Computed values

Sn_Sb in a sheet of InSbSe2Te (25% Sn) was studied in DFT (PBEsol) (remark: doubtful: the moment doesn't fit the electron count, so bands are partly filled on this k-mesh), where its cell spin magnetic moment equals 0.531 μ_B and its maximum atom-resolved spin moment equals 0.052 μ_B.
Pd_Ru in hexagonal Co3Ru (P63/mmc) (1 in 6) was studied in DFT (PBEsol), where its electronic DOS in a window of about ±0.4 eV centered on the Fermi energy equals 1.436 states/eV per atom, its near-E_F spin polarization equals 7.69 %, its cell spin magnetic moment equals 19.83 μ_B and its maximum atom-resolved spin moment equals 1.169 μ_B.
Within DFT (PBE), neutral v_In (site 1 of 2) in rhombohedral In2GaAlSb4 (R3m) (32-atom cell, from the pure elements) (remark: doubtful) is found to have an energy of formation of 2.03 eV.
Within DFT (PBE), a (0001)-oriented surface of hexagonal Rb3Bi (P63/mmc) (17.4 Å film) is found to have an ionization energy of 2.18 eV.
MgGeTi2O6 (R3) was studied in DFT (PBEsol) (remark: doubtful: it includes the strain energy of another functional's geometry), where its mixing enthalpy with respect to R-3 GeTiO3 and R-3 MgTiO3 equals 34.75 meV/atom.
Neutral v_Si in zinc blende SiGe (32-atom cell, Si-rich) was studied in DFT-LDA (remark: doubtful: it includes the strain energy of another functional's geometry), where its energy of formation equals 3.05 eV.
A neutral Hf vacancy in Hf3TiN4 (Pm-3m) (32-atom cell, from the pure elements) was studied in SevenNet-l3i5 (machine-learned potential), where its energy of formation equals 2.70 eV.
Neutral v_F (1-fold site) in rhombohedral YAgF4 (R-3m) (24-atom cell) was studied in DFT (PBE), where its cell spin magnetic moment equals 0.969 μ_B and its maximum atom-resolved spin moment equals 0.113 μ_B.